Si(100)-(2×1), with one H on each dimer atom, etch step (*Si)2(*SiH)Si• + NF3(g) → (*Si)2(*SiH)SiF + NF2(g) (the dangling bond taking F from NF3), 1.18 nm² cell by r²SCAN+rVV10 → Si-F distance at the transition state (a bond that the reaction forms) 2.59 Å, F-N distance at the transition state (a bond that the reaction breaks) 1.53 Å, lower bound on the transition state's imaginary frequency 424 cm-1